Simulation summary

| Crystal | Case | Method | Remark | Result |
|---|---|---|---|---|
| cubic ZrN | Hf at the Zr position | r²SCAN | not checked against measurements | defect relaxation volume -0.9 Å^3; slope of the defect formation energy versus biaxial strain in the (001) plane (tensile positive) 23 meV/%; formation energy change per unit tensile strain under [100] uniaxial stress 9 meV/% |
| ZnTe | Te vacancy paired with a Te vacancy, in its lowest form at each charge | r²SCAN | not checked against measurements | relaxation volume for q = +2, E$_F$ at the VBM 20.4 Å^3; relaxation volume of the defect with charge +2, electron chemical potential at the CBM 52.8 Å^3; biaxial strain coefficient of the defect formation energy ((001) plane, tensile positive), lowest value over all orientations, charge state +2, Fermi energy at the valence-band edge -60 meV/%; biaxial strain coefficient of the defect formation energy ((001) plane, tensile positive), highest value over all orientations, charge state +2, Fermi energy at the valence-band edge -57 meV/%; minimum ∂E$_{form}$/∂ε over orientations, uniaxial tension along [110] with lateral relaxation, charge state +2, Fermi level at E$_v$ -50 meV/%; max. dE_f/dε over orientations (uniaxial stress ∥ [110], tensile ε > 0, q = +2, E$_F$ = E$_{VBM}$) -10 meV/% |